First-principles data

Calculations on orthorhombic CuNi2Ti (space group Pmmn) (axes labelled so that a is shorter than b) with r2SCAN with spin–orbit coupling (remark: not checked against measurements) yield a ballistic conductance per unit area across the (001) plane of 0.438 ×10¹⁵ S/m², a ballistic conductance per unit area across the (100) plane of 0.776 ×10¹⁵ S/m², a ballistic conductance per unit area across the (010) plane of 0.730 ×10¹⁵ S/m², a ballistic conductance per unit area across the (110) plane of 0.710 ×10¹⁵ S/m², a ballistic conductance per unit area across the (101) plane of 0.626 ×10¹⁵ S/m² and a ballistic conductance per unit area across the (011) plane of 0.555 ×10¹⁵ S/m².
With r2SCAN with spin–orbit coupling, we obtain for Hg (space group P6/mmm) (r2SCAN structure) (remark: the lattice has imaginary phonons at 295 K in one or more functionals) a ballistic conductance per unit area across the (0001) plane of 0.216 ×10¹⁵ S/m², a ballistic conductance per unit area across the (10-10) plane of 0.271 ×10¹⁵ S/m², a ballistic conductance per unit area across the (11-20) plane of 0.271 ×10¹⁵ S/m² and a ballistic conductance per unit area across the (10-11) plane of 0.237 ×10¹⁵ S/m².
Calculations on La2Cu2In (space group P4/mbm) (r2SCAN structure) with LAK yield a ballistic conductance per unit area across the (001) plane of 0.467 ×10¹⁵ S/m², a ballistic conductance per unit area across the (100) plane of 0.360 ×10¹⁵ S/m², a ballistic conductance per unit area across the (110) plane of 0.349 ×10¹⁵ S/m², a ballistic conductance per unit area across the (101) plane of 0.466 ×10¹⁵ S/m² and a ballistic conductance per unit area across the (111) plane of 0.460 ×10¹⁵ S/m².
Calculations on B2 RhAl (space group Pm-3m) (r2SCAN structure) with LAK yield a ballistic conductance per unit area across the (001) plane of 0.453 ×10¹⁵ S/m², a ballistic conductance per unit area across the (110) plane of 0.399 ×10¹⁵ S/m² and a ballistic conductance per unit area across the (111) plane of 0.406 ×10¹⁵ S/m².
With r2SCAN with spin–orbit coupling, we obtain for hexagonal Pt2B (space group P6_3/mmc) (r²SCAN geometry) (remark: the lattice has imaginary phonons at 295 K in one or more functionals) a ballistic conductance per unit area across the (0001) plane of 0.605 ×10¹⁵ S/m², a ballistic conductance per unit area across the (10-10) plane of 0.802 ×10¹⁵ S/m², a ballistic conductance per unit area across the (11-20) plane of 0.836 ×10¹⁵ S/m² and a ballistic conductance per unit area across the (10-11) plane of 0.804 ×10¹⁵ S/m².
Calculations on TaNiTe2 (space group Pmna) (r2SCAN structure, axes c < b < a) with PBEsol (remark: without dispersion, so weakly bound layers or chains may lie too far apart) yield a ballistic conductance per unit area across the (111) plane of 0.242 ×10¹⁵ S/m².
Calculations on ScPt2Sn (space group Fm-3m) (r2SCAN structure) with r2SCAN with spin–orbit coupling (remark: the lattice has imaginary phonons at 295 K in one or more functionals) yield a ballistic conductance per unit area across the (001) plane of 0.670 ×10¹⁵ S/m², a ballistic conductance per unit area across the (110) plane of 0.706 ×10¹⁵ S/m² and a ballistic conductance per unit area across the (111) plane of 0.726 ×10¹⁵ S/m².
Calculations on orthorhombic NiSc3C4 (space group Immm) (r2SCAN-relaxed structure, a < b < c) with HSE06 yield a ballistic conductance per unit area across the (111) plane of 0.278 ×10¹⁵ S/m².
Calculations on rhombohedral Al9Sr5 (space group R-3m) (r²SCAN geometry) with r2SCAN yield a ballistic conductance per unit area across the (0001) plane of 0.131 ×10¹⁵ S/m², a ballistic conductance per unit area across the (10-10) plane of 0.349 ×10¹⁵ S/m², a ballistic conductance per unit area across the (11-20) plane of 0.354 ×10¹⁵ S/m² and a ballistic conductance per unit area across the (10-11) plane of 0.347 ×10¹⁵ S/m².
With PBEsol, we obtain for Sr3Tl5 (space group Cmcm) (r2SCAN structure, axes b < a < c) a ballistic conductance per unit area across the (001) plane of 0.283 ×10¹⁵ S/m², a ballistic conductance per unit area across the (100) plane of 0.239 ×10¹⁵ S/m², a ballistic conductance per unit area across the (010) plane of 0.230 ×10¹⁵ S/m², a ballistic conductance per unit area across the (110) plane of 0.249 ×10¹⁵ S/m², a ballistic conductance per unit area across the (101) plane of 0.264 ×10¹⁵ S/m² and a ballistic conductance per unit area across the (011) plane of 0.263 ×10¹⁵ S/m².
With LAK, we obtain for tetragonal Hf3Sb (space group I-4) (r²SCAN geometry) a ballistic conductance per unit area across the (001) plane of 0.214 ×10¹⁵ S/m², a ballistic conductance per unit area across the (100) plane of 0.132 ×10¹⁵ S/m², a ballistic conductance per unit area across the (110) plane of 0.135 ×10¹⁵ S/m², a ballistic conductance per unit area across the (101) plane of 0.204 ×10¹⁵ S/m² and a ballistic conductance per unit area across the (111) plane of 0.197 ×10¹⁵ S/m².
Calculations on CrB-type AlHf with LAK (remark: not checked against measurements) yield a ballistic conductance per unit area across the (111) plane of 0.733 ×10¹⁵ S/m² and a mean ballistic G/A, averaged over all planes of 0.600 ×10¹⁵ S/m².
With r2SCAN, we obtain for tetragonal Al2Pd2La (space group P4/nmm) (r²SCAN geometry) a ballistic conductance per unit area across the (001) plane of 0.286 ×10¹⁵ S/m², a ballistic conductance per unit area across the (100) plane of 0.709 ×10¹⁵ S/m², a ballistic conductance per unit area across the (110) plane of 0.678 ×10¹⁵ S/m², a ballistic conductance per unit area across the (101) plane of 0.664 ×10¹⁵ S/m² and a ballistic conductance per unit area across the (111) plane of 0.654 ×10¹⁵ S/m².
Calculations on YZnAl (space group P63/mmc) (r2SCAN structure) with HSE06 yield a ballistic conductance per unit area across the (0001) plane of 0.327 ×10¹⁵ S/m², a ballistic conductance per unit area across the (10-10) plane of 0.457 ×10¹⁵ S/m², a ballistic conductance per unit area across the (11-20) plane of 0.474 ×10¹⁵ S/m² and a ballistic conductance per unit area across the (10-11) plane of 0.458 ×10¹⁵ S/m².
With r2SCAN, we obtain for orthorhombic PdTiSi (space group Pnma) (r²SCAN meta-GGA geometry, axes labelled c, a, b from longest to shortest) a ballistic conductance per unit area across the (111) plane of 0.0749 ×10¹⁵ S/m².
With LAK, we obtain for tetragonal Sn2Ni4Ca (space group I4/mcm) (r²SCAN geometry) a ballistic conductance per unit area across the (001) plane of 0.568 ×10¹⁵ S/m², a ballistic conductance per unit area across the (100) plane of 0.363 ×10¹⁵ S/m², a ballistic conductance per unit area across the (110) plane of 0.354 ×10¹⁵ S/m², a ballistic conductance per unit area across the (101) plane of 0.506 ×10¹⁵ S/m² and a ballistic conductance per unit area across the (111) plane of 0.460 ×10¹⁵ S/m².